{"formula": "yttrium cobalt tin germanide (YCo4Sn2Ge4)", "sg": "I-42m", "case": "(100)-oriented surface, 9.8 Å thick layer", "xc": "HSE12s", "density of states within about 0.2 eV of the Fermi level [states/eV per atom]": 0.236}